| Compound | Space group | System | Functional | Remark | Energy of formation [eV/atom] |
|---|---|---|---|---|---|
| Sn2GeS2Se4 | C2/m | 2D sheet, 1-layer slab | LDA | doubtful: it includes the strain energy of another functional's geometry | -0.26 |